Simulation summary

RPBE//r2SCAN+rVV10 run on β-Si3N4 (0001) surface with NH2 and NH densities of 6.0 and 6.0 nm⁻², respectively, reaction N-Hf(C5H5)(NMe2)2* + NH3 + NH3 → N-Hf(C5H5)(NH2)(NMe2)* + HNMe2 + NH3 (co-reactant's ligand exchange; following N-H* + HfCp(NMe2)3 → N-Hf(C5H5)(NMe2)2* + HNMe2; the grafted Hf is bonded to one NH of the surface), 1.50 nm² cell (remark: not checked against measurements) finished: coadsorption energy of the two molecules prior to reaction (negative when bound) = -0.06 eV, ΔE_rxn from the separated reactants to the separated products = -0.29 eV, best-site reaction energy including product desorption, from separated reactants to separated products (best of the sites found) = -0.56 eV, reaction energy to the adsorbed product state, referenced to the separated reactants, before desorption = 0.60 eV, E(both gaseous products desorbed) − E(both adsorbed) = -0.88 eV